- aqueous Si-C bond breaking with water as the reactant (SiF₃-CH₂CH₂SiH₃ cluster for SiC or SiCO), associative mechanism, in pure water, 3 extra water molecules treated explicitly: ωB97M-V/SMD//B3LYP-D4 (remark: this method missed its lab check) Gibbs energy barrier at 25 °C (largest rise from the reactants or any minimum reached first) 148.3 kJ/mol, log10 of the Eyring rate per bond in s⁻¹ (25 °C, in pure water) -13.2
- non-crystalline In–Ga–Zn oxide with [In]:[Ga]:[Zn] = 2:1:1, O atom (bonded to 2 In and 2 Zn; 3.47 Å from the defect) at an O vacancy holding one H (charge +1; as H on metal; the missing O was bonded to 2 Ga and 1 Zn; nearest metals Ga at 1.9 Å, Zn at 1.9 Å, Ga at 2.4 Å, Ga at 2.4 Å and Ga at 3.4 Å): LAK on r²SCAN geometries (remark: such values missed their lab check; a learned potential made the glass; the sign means little, as η is near 1) quadrupole coupling C_Q of ¹⁷O -1.16 MHz
- polar orthorhombic (Pca2_1) HfO₂, Al on 6.25% of cation sites, Ce on 3.12% of cation sites, compensating O vacancies on 1.56% of O sites, zero external stress, single Hf₂₉Al₂CeO₆₃ SQS cell, concerted ferroelectric switching by O migration across the cation layers via Pbcm: DFT-PBEsol (remark: not checked against measurements; includes an atom's hop to another site) switching barrier 162.9 meV per formula unit, energy of the reversed state relative to the start, with the dopants left in place 14.5 meV per formula unit, spontaneous polarization (half the charge switched along c) 75.6 μC/cm²
- zinc-blende gallium(III) antimonide, Wᵢ: r²SCAN+rVV10 (remark: the spin is unsure; a lower state may be missing) unpaired electrons (charge +1) 1, unpaired electrons (charge 0) 0.0, local moment on the W atom (charge +1, in its PAW sphere) 0.68 μB
- t-ZrO₂ (100) slab in vacuum (P42/nmc, 10 cation layers), clean slab, indexed to a 3.6 × 3.6 × 5.2 Å bulk cell: r²SCAN+rVV10 (remark: not checked against measurements; it may have no barrier to the lower form; only metastable) mean bond length in cation layer 1 (counted from the surface, mean of both faces) 2.135 Å, mean bond length in cation layer 2 (counted from the surface, mean of both faces) 2.141 Å, mean bond length in cation layer 3 (counted from the surface, mean of both faces) 2.180 Å, mean bond length in cation layer 4 (counted from the surface, mean of both faces) 2.160 Å, mean bond length in cation layer 5 (counted from the surface, mean of both faces) 2.164 Å
- Al/Rh-terminated RhAl(110) with adsorbed cyclo-CH₂CH₂CH₂CH₂CH: rev-vdW-DF2 shortest bond from adsorbate C to surface Rh 2.23 Å, longest C-C bond length within the adsorbate 1.55 Å
- Si3N4 on Si(001), N atom (bonded to 4 Si at 1.83 to 1.95 Å; 5.4 Å from the defect's centre; 0.6 Å into the amorphous Si3N4 from the interface) at a Si vacancy with added 2 H (charge +1; spin moment 1 μB; 3.8 Å into the Si from the interface) in a stack: PBEsol ΔSCF on HSE06 geometries (remark: atoms' shifts narrowly missed their lab check; one small model of the interface; the mean of any spin-split line) core-level N 1s binding-energy shift (relative to the same atom without the defect) 1.58 eV
- a-InGaZnO₄ (cooling rate 270 K/ps), O atom (neighbours Ga at 1.92 Å (which has 4 O), In at 2.20 Å (4 O), In at 2.24 Å (5 O), In at 2.35 Å (6 O); 2.7 Å from the defect) at an O vacancy (charge +1; the missing O was bonded to 2 In and 2 Zn; nearest metals Zn at 1.9 Å, In at 2.2 Å, In at 2.3 Å, Zn at 2.5 Å and Zn at 3.2 Å): DFT (r2SCAN) (remark: a learned potential made the glass; this form is never the stable one in HSE06) net s spin on the atom (in its PAW sphere) 0.009 electrons, net p spin on the atom (in its PAW sphere) 0.035 electrons
- a-HfO₂ (6.7 OH/nm²), reaction [C2H3O2]* + Hf(MeCp)2Me2 → Me* + [C2H3O2]Hf(MeCp)2Me* (Hf(MeCp)2Me2 = dimethylbis(methylcyclopentadienyl)hafnium) at a full inhibitor layer of acetic acid (bound by AcOH + OH* → C2H3O2* + H2O; 6.7 per nm²), cell footprint 1.19 nm², gas pressure set to 10 Pa: transition-state theory on HSE06-D3(BJ)//r²SCAN+rVV10 (remark: not checked against measurements; from a constrained structure, not a true saddle; one patch of a glass that a learned potential made; other bonds change too; the product can fall back, so it assumes a further step that takes 1 s; with estimated vibrations) log10 of the net rate per site in s⁻¹, ignoring competing reactions (150 °C) -27.2, log10 of the net rate per site in s⁻¹, ignoring competing reactions (250 °C) -25.1, log10 of the net rate per site in s⁻¹, ignoring competing reactions (350 °C) -23.7
- bare wurtzite ZnO(10-10), ordered monolayer of the phosphonic acid C7H9O3P (R-PO(OH)2 → RPO3H* + H*, R = benzyl, H* on a surface anion), 2.39 molecules per nm², 2 per cell: BEEF-vdW on rev-vdW-DF2 geometries (remark: not checked against measurements; protons moved, so the layer isn't quite the equation's product) reaction energy per molecule (from the uncoated surface and the gas, negative if favourable) -3.35 eV
- bond scission in CCHCHC* to give CHCHC* and C* on the C49-TiSi₂(021) slab terminated by Si atoms (bulk cell with a < c < b): RPBE//rev-vdW-DF2 (remark: not checked against measurements) reaction energy (each species adsorbed separately) -0.29 eV
- amorphous GeSe₂ with one added Ru atom, q = -1, midgap Fermi level, mean over the most stable site in each supercell: DD-PBE0 on r²SCAN geometries (remark: not checked against measurements; a learned potential made the glass; the guest binds to a flaw of the glass in some cells; an electronic state is unsure) solution energy (against a free Ru atom) -5.76 eV
- zinc-blende SiGe (space group F4̄3m, No. 216), P interstitial migration, an ordered alloy, path: the lowest for long-range travel, charge -1: DFT (r2SCAN) (remark: a rival form or path lies close; it may have changed its form; not checked against measurements) migration barrier at -2% biaxial strain in the (001) plane in the most favourable orientation 0.432 eV
- amorphous In-Ga-Zn oxide (In:Ga:Zn = 5:1:3), O atom (neighbours Zn at 2.11 Å (which has 4 O), In at 2.12 Å (5 O), Zn at 2.20 Å (5 O), In at 2.32 Å (5 O); 2.54 Å from the defect) at an O vacancy (charge +2; the missing O was bonded to 3 In; nearest metals In at 2.3 Å, In at 2.6 Å, In at 2.6 Å, Zn at 2.9 Å and In at 2.9 Å): HSE06 on r²SCAN geometries (remark: such values missed their lab check; a learned potential made the glass) quadrupole coupling C_Q of ¹⁷O -1.94 MHz, field-gradient asymmetry η 0.14
- the reaction CH2C* → CH2* + C* on Al-terminated RuAl(100): harmonic transition-state theory on optB88-vdW//rev-vdW-DF2 (remark: the same calculation in rev-vdW-DF2 missed its lab check on barriers) log10 of the forward rate constant in s⁻¹ (200 °C) -3.6, log10 of the forward rate constant in s⁻¹ (300 °C) -0.7, log10 of the forward rate constant in s⁻¹ (400 °C) 1.3, log10 of the backward rate constant in s⁻¹ (300 °C, per site at unit coverages) 2.3
- gaseous InF(NH2), name: amidofluoroindium: ωB97M-V without VV10//ωB97X-D3(BJ) dipole moment 3.46 D